Simulation summary

Crystal, Symmetry, Method, Remark, Result
Zr (0001) coating on KMgF3 (110), -, r2SCAN+rVV10 with HSE06 band edges, -, barrier height ΦBn 2.67 eV
P4/mmm TiAl(101) on P63/mmc La(0001), -, r2SCAN+rVV10, -, work of interfacial separation 2.42 J/m2; minimum atom–atom distance between film and substrate 2.97 Å; work function of TiAl minus that of La 1.09 eV
"Ga0.125In0.875As/Al0.25Ga0.75As0.125Sb0.875, coherently strained to (001)-oriented InP", -, HSE06 with spin–orbit coupling, -, conduction band step from Ga0.125In0.875As to Al0.25Ga0.75As0.125Sb0.875 1.07 eV; valence band step from Al0.25Ga0.75As0.125Sb0.875 to Ga0.125In0.875As -0.536 eV; computed band gap Eg of Ga0.125In0.875As 0.369 eV; computed band gap Eg of Al0.25Ga0.75As0.125Sb0.875 0.906 eV
fluorite ThO2 (111) on top of rhombohedral Ba3Nb2O8 (0001), -, r2SCAN+rVV10 with HSE06 band edges, -, valence band step from Ba3Nb2O8 to ThO2 0.561 eV; conduction band step from Ba3Nb2O8 to ThO2 0.402 eV
Er2Ta3Ir15(112) surface, P4/mmm, r²SCAN, -, surface energy per unit area 2.92 J/m2
"cubic SrS (100)/L-Mg2NF (001) interface, lattice match 2", -, r2SCAN+rVV10, -, work of interfacial separation 0.593 J/m2; minimum atom–atom distance between film and substrate 2.64 Å; interface dipole Δ -0.492 eV
Zr2Ta2GaB6(010) surface, Cmmm, r²SCAN, -, surface energy per unit area 1.41 J/m2
cubic ScPd3 (111)/orthorhombic AlGaN2 (100) [wurtzite (11-20)] interface, -, r2SCAN+rVV10, this method failed a lab check: work of separation, work of interfacial separation 2.32 J/m2
HfO2/CuSn interface, -, r²SCAN, a learned potential made the glass, Φm of the separated electrode 4.30 eV; unrelaxed W_sep 0.366 J/m2
RuTa on amorphous HfSiO4, -, r²SCAN, a learned potential made the glass, Φm of the separated electrode 4.09 eV; unrelaxed W_sep 1.86 J/m2
Ga2Ti2O7, P2/m, r²SCAN, -, compression modulus 188 GPa
CdIn2GeN4, I-42m, an estimate of the branch point (r2SCAN), -, branch-point energy relative to the valence band maximum 1.44 eV
"cementite-type Cr3C (011)/hexagonal AlN (11-20) interface, lattice match 2", -, r2SCAN+rVV10, -, minimum atom–atom distance between film and substrate 1.90 Å; interface dipole Δ 0.892 eV
P63/mmc MoTe2(0001) on P-3m1 BaMg2As2(0001), -, r2SCAN+rVV10 with HSE06 band edges, -, valence band step from BaMg2As2 to MoTe2 -0.632 eV; conduction band step from BaMg2As2 to MoTe2 -0.997 eV
hexagonal Ti (0001)/orthorhombic Ag2SO4 (001) interface, -, r2SCAN+rVV10, this method failed a lab check: work of separation, work of interfacial separation 2.99 J/m2
hexagonal Hf (10-10)/cubic BAs (110) interface, -, r2SCAN+rVV10, this method failed a lab check: work of separation, work of interfacial separation 2.91 J/m2